First-principles data

| compound | case | method | remark | minimum O–Hf bond length [Å] | longest O–Hf bond length [Å] | O–Hf bond length to the adsorbate [Å] |
|---|---|---|---|---|---|---|
| (-111)-oriented monoclinic HfO2 with a hydroxylated surface holding 2.3 terminal OH, 2.3 bridged OH and 2.3 H2O per square nanometre | surface O atom (bonded to 2 Hf, and to Hf of the adsorbate; 1.0 Å below the adsorbate-free surface's top heavy atom) beside reacted Hf(NMe2)4 (split into C6H19HfN3 (with H from the slab, on Hf and O) and C2H7N (with H from the slab, with no bond to the surface)), adsorbate coverage of 0.76 per nm² | r²SCAN+rVV10 | other products may be lower | 2.09 | 2.17 | 2.01 |